DFT results

compound, space group, case, method, work function [eV]
BaAu2InBi(100), I-4m2, film thickness 7.0 Å, HISS+SOC, 3.74